First-principles data

Within DFT-PBE, ordered In$_{1.5}$Ga$_{0.5}$O$_{3}$ (space group No. 146) (-1.2% equibiaxial strain in (0001)) is found to have a lattice constant a of 5.383 Å, a lattice constant c of 14.60 Å, a density of 6.938 g/cm³, a mean distance to the nearest neighbour of 2.063 Å, a shortest distance from O to its first shell of neighbours of 1.982 Å and a longest distance from O to its first shell of neighbours of 2.300 Å.

Bi2Sb2As3Br3 (space group Cm) (-1.2% uniaxial strain along [010]) was studied in PBE+D3(BJ), where its lattice constant a equals 15.28 Å, its lattice constant b equals 4.004 Å, its lattice constant c equals 9.209 Å, its density equals 6.637 g/cm³, its mean distance to the nearest neighbour equals 2.750 Å and its shortest distance from Bi to its first shell of neighbours equals 2.786 Å.